Computed values

1. AgNiPd3Se4(121) [No. 4], NSP calculation: DFT (r2SCAN) specific surface energy 0.69 J/m2